DFT results

PbSnGeSiO8 in Pmmm
functional: PBE
remark: doubtful: it includes the strain energy of another functional's geometry
formation energy: -1.47 eV per atom